DFT results

## formation of PtF5* and SiFI3* from PtF6* and SiI3* on the Si-terminated (011) facet of PtSi (unit cell with b < a < c)
harmonic transition-state theory on rev-vdW-DF2 results
remark: this method missed its lab check on barriers; a pose with a barely broken bond is lower; no saddle, as the path falls straight to the products; further bonds break past the saddle
log₁₀(k_1/s⁻¹), forward step, per site with θ = 1 for each adsorbed reactant, T = 200 °C: 13.0
log₁₀(k_1/s⁻¹), forward step, per site with θ = 1 for each adsorbed reactant, T = 300 °C: 13.1
log₁₀(k_1/s⁻¹), forward step, per site with θ = 1 for each adsorbed reactant, T = 400 °C: 13.1
log10 of the site-normalized backward rate constant in s⁻¹ at unit coverages, 300 °C: 3.6